Calculated properties

Calculations on Pt3SSe5 (P3m1) with optB88-vdW yield an energy of formation of -0.39 eV per atom.